Calculated properties

When rhombohedral Ti$_{2}$LiTe$_{4}$ in R$\bar{3}$m is calculated with r²SCAN+rVV10 (remark: the magnetic order is undecided), the largest atomic moment is 0.66 μB, the magnetisation is 0.06 T, the size of the spin polarisation at Fermi level is 99 % and the lead of parallel spins over the best other order is 4 meV per magnetic atom.

We ran r²SCAN+U on tetragonal FeCaO$_{2}$ in I4$_{1}$/amd and found that its largest atomic moment is 3.37 μB and its magnetisation is 0.00 T.

We ran r²SCAN on Mo2CoNi3Si3 in Pnma (remark: the magnetic order is undecided) and found that its largest atomic moment is 1.63 μB, its magnetisation is 0.19 T, its size of the spin polarisation at Fermi level is 22 % and its lead of parallel spins over the best other order is 3.4 meV per magnetic atom.

We ran r²SCAN+U on orthorhombic Fe$_{2}$TmBaO$_{5}$ in Pmma (remark: 4f moments left out) and found that its largest atomic moment is 3.74 μB, its magnetisation is 0.00 T and its lead of parallel spins over the best other order is -176 meV per magnetic atom.